Computed values

[r2SCAN+rVV10] freestanding 6-cation-layer (001) slab cleaved from bulk C2/m β-Ga2O3, 12.2 × 3.0 × 5.8 Å cell setting, 2×1 lateral supercell, uptake of 5 H2O per 37 Å² of each surface (remark: not checked against measurements): surface stress along the cell's 6.08 Å edge (positive if tensile) = -0.65 N/m, surface stress perpendicular to the cell's 6.08 Å edge (positive if tensile) = -0.02 N/m, magnitude of the shear surface stress along the cell's 6.08 Å edge = 0.27 N/m